Calculated properties

According to MS2, KNaVF6 [#216] (remark: doubtful) has a DOS within ~0.4 eV of EF of 0.424 states/eV per atom and a spin polarization ratio near the Fermi energy of 100 %. At the DFT-LDA level, an Al atom occupying an In lattice site (AlIn) in InBP2 [#160] (1/7 substitution) shows a DOS within ~0.4 eV of EF of 0.098 states/eV per atom. At the DFT (PBE) level, HfNi2Si2 [#139] (-1.6% biaxial strain in the (001) plane) shows a DOS within ~0.4 eV of EF of 0.547 states/eV per atom. According to vdW-DF-cx, Hf3CN2 [#164] has a DOS within ~0.4 eV of EF of 0.277 states/eV per atom. At the r2SCAN meta-GGA level, a P atom occupying a Te lattice site (PTe) (next to 1 Hf and 2 Pt) in a sheet of HfPtSe3Te (16.7% P-doped) shows a DOS within ~0.4 eV of EF of 0.127 states/eV per atom. According to DFT-LDA, MoSi [P213] has a DOS within ~0.4 eV of EF of 0.645 states/eV per atom. At the DFT-LDA level, a neutral Mo vacancy defect (VMo) (site 1 of 2) in MoSi2C3 [#156] (48-atom simulation cell) shows a DOS within ~0.4 eV of EF of 0.239 states/eV per atom. According to r2SCAN meta-GGA, a Zn atom occupying a Mn lattice site (ZnMn) in C1b MnPtSn (1/8 substitution) has a DOS within ~0.4 eV of EF of 0.471 states/eV per atom, a spin polarization ratio near the Fermi energy of -18.30 %, a M_tot per cell of 27.91 Bohr magnetons and a max. atomic spin moment ms of 4.091 Bohr magnetons. According to DFT (PBE), post-perovskite CaIrO3 has a DOS within ~0.4 eV of EF of 0.478 states/eV per atom and a spin polarization ratio near the Fermi energy of -10.17 %. At the DFT (PBEsol) level, an As atom occupying a Si lattice site (AsSi) (next to 6 Ni and 3 Pt) in NiPtSi [#157] (1/9 substitution) shows a DOS within ~0.4 eV of EF of 0.243 states/eV per atom. According to GFN1-xTB (tight binding), TaTi3Se8 [#164] (remark: doubtful: it relaxed to a cell whose proportions differ from the given one's by over 8%) has a DOS within ~0.4 eV of EF of 0.874 states/eV per atom. At the DFT (PBE) level, an O atom occupying a N lattice site (ON) (site 1 of 3) in ZrTi4N5 [#71] (20% O-doped) shows a DOS within ~0.4 eV of EF of 0.495 states/eV per atom. According to rSCAN, Ti3Nb3Al2C4 [P3m1] has a DOS within ~0.4 eV of EF of 0.311 states/eV per atom. According to DFT (PBE), auricupride (Cu3Au) has a DOS within ~0.4 eV of EF of 0.298 states/eV per atom. According to DFT (PBEsol), a Sn atom occupying a Hf lattice site (SnHf) (next to 6 C) in Hf2ZrC2N [#156] (25% Sn-doped, under +2.4% (0001) epitaxial strain) has a DOS within ~0.4 eV of EF of 0.227 states/eV per atom. At the DFT (PBE) level, a Sb atom occupying a Ta lattice site (SbTa) in TaIrO4 [#31] (12.5% Sb-doped) shows a DOS within ~0.4 eV of EF of 0.290 states/eV per atom. According to DFT (PBE), rock-salt CdTe (remark: doubtful) has a DOS within ~0.4 eV of EF of 0.378 states/eV per atom. At the rSCAN level, Ti2CGe MAX phase shows a DOS within ~0.4 eV of EF of 0.402 states/eV per atom. At the DFT-LDA level, a neutral Ta vacancy defect (VTa) (site 2 of 2) in Ta3NbSe8 [#187] (36-atom simulation cell) shows a DOS within ~0.4 eV of EF of 0.558 states/eV per atom. According to optB88-vdW, a Hf atom occupying a Nb lattice site (HfNb) in NbPt2Si3 [#26] (1/4 substitution) has a DOS within ~0.4 eV of EF of 0.336 states/eV per atom. According to DFT-LDA, Sb substituting for Mo in TiMoTe4 [P-6m2] (1 in 4) has a DOS within ~0.4 eV of EF of 0.654 states/eV per atom. According to PW91, a neutral Cu vacancy in Na2CuTiS4 [P-6m2] (32-atom cell) has a DOS within ~0.4 eV of EF of 0.611 states/eV per atom. According to optB88-vdW, a neutral Te vacancy defect (VTe) (next to 3 Nb) in NbMoTe4 [#187] (24-atom simulation cell) has a DOS within ~0.4 eV of EF of 0.312 states/eV per atom. At the DFT (PBE) level, a Bi atom occupying a Nb lattice site (BiNb) in HfNbCN [#160] (1/7 substitution) shows a DOS within ~0.4 eV of EF of 0.305 states/eV per atom.